Simulation summary

Al3Sc (No. 221), random distribution of Sc on the Al sublattice, concentration 8% on the aluminum sublattice, 5.8 per 100 sites overall by PBEsol -> typical dNN(Sc–Sc) 3.00 Å, typical nearest-neighbor distance from Sc to Al 2.86 Å, typical dNN(Al–Al) 2.88 Å